{"compound": "SrNb4O11", "space_group": "P6322", "system": "electrons", "method": "r2SCAN + SOC", "Seebeck coefficient S at T = 900 K and doping concentration 1e+18 cm⁻³ [μV K⁻¹]": -817, "Seebeck coefficient S at T = 900 K and doping concentration 1e+19 cm⁻³ [μV K⁻¹]": -618, "Seebeck coefficient S at T = 900 K and doping concentration 1e+20 cm⁻³ [μV K⁻¹]": -420, "Seebeck coefficient S at T = 900 K and doping concentration 1e+21 cm⁻³ [μV K⁻¹]": -223}
{"compound": "NH4BAsO4F", "space_group": "Cc", "system": "n-type conduction", "method": "HSE06 + SOC", "Seebeck coefficient S at T = 900 K and doping concentration 1e+18 cm⁻³ [μV K⁻¹]": -578, "Seebeck coefficient S at T = 900 K and doping concentration 1e+19 cm⁻³ [μV K⁻¹]": -381, "Seebeck coefficient S at T = 900 K and doping concentration 1e+20 cm⁻³ [μV K⁻¹]": -192, "Seebeck coefficient S at T = 900 K and doping concentration 1e+21 cm⁻³ [μV K⁻¹]": -57}
{"compound": "Bi2SeS2", "space_group": "R-3m", "system": "n-type conduction", "method": "HSE06 + SOC", "Seebeck coefficient S at T = 900 K and doping concentration 1e+18 cm⁻³ [μV K⁻¹]": -238, "Seebeck coefficient S at T = 900 K and doping concentration 1e+19 cm⁻³ [μV K⁻¹]": -281, "Seebeck coefficient S at T = 900 K and doping concentration 1e+20 cm⁻³ [μV K⁻¹]": -124}
{"compound": "ordered Ba0.5Sr0.5CrO4", "space_group": "R-3", "system": "holes", "method": "HSE06 + SOC", "Seebeck coefficient S at T = 900 K and doping concentration 1e+18 cm⁻³ [μV K⁻¹]": 885, "Seebeck coefficient S at T = 900 K and doping concentration 1e+19 cm⁻³ [μV K⁻¹]": 686, "Seebeck coefficient S at T = 900 K and doping concentration 1e+20 cm⁻³ [μV K⁻¹]": 488, "Seebeck coefficient S at T = 900 K and doping concentration 1e+21 cm⁻³ [μV K⁻¹]": 290}